Task: estimate the r²SCAN result for the (0 0 1) facet of Mg2OTe (space group No. 59).
Answer: surface energy 0.2 J/m2

Task: estimate the r²SCAN result for the (1 0 1) facet of body-centered tetragonal Sn (space group No. 139).
Answer: surface energy 0.3 J/m2
Measurements on Sn (I41/amd) find a mean surface energy of 0.685 J/m² (in Sn vapour, wire stretching).

Task: estimate the r²SCAN result for the (111) surface of CuPN2 (space group I-42d) (remark: may be polar).
Answer: surface energy 1.7 J/m2

Task: estimate the r²SCAN+rVV10 result for the (2 0 -1) facet of Zr2ON2 (space group No. 12).
Answer: surface energy 1.4 J/m2